We ran PBE on cubic HoPdSb (F4̄3m) and found that its crystal density is 9.17 g/cm3 and its energy above the convex hull of competing phases is -157 meV atom⁻¹.
When triclinic MoO₄Ta (P1̄) is calculated with r2SCANh, the magnetic moment is 0.00 μ_B/atom.
We ran r2SCAN on tetragonal Ba₂CuKO₃ (P4/mmm) (treated as non-magnetic) and found that its crystal density is 4.97 g/cm3.
We ran r2SCANh on rhombohedral AcO₆Ra₂Sb (R3) and found that its calculated E_g^dir is 4.58 eV, its crystal density is 8.09 g/cm3 and its energy above the convex hull of competing phases is 132 meV atom⁻¹.
When rhombohedral CoMgMn₃Ni₃ (R3̄m) (double counting: fixed, kelvin: 600) is calculated with PBEsol+DMFT at 600 K with a fixed double counting, the magnetic-ion PDOS normalized to the total DOS at the poorer DMFT gap edge (0 when the gap is absent or determined by a wide band) is 0.0 %.
We ran DD-r2SCANH with spin-orbit coupling on orthorhombic AuNa₃S₂ (Ibam) and found that its minimum direct energy gap less the fundamental gap with the dielectric-dependent hybrid DD-r²SCANH is 0.20 eV.
When monoclinic ordered NbI₃.₅Cl₀.₅ (Cc) is calculated with r2SCAN+D4, the average volume per atom is 36.4 A^3/atom.
We ran r2SCAN+rVV10 on La2Os2I (P-3m1) and found that its formation energy from the elements is -0.55 eV per atom.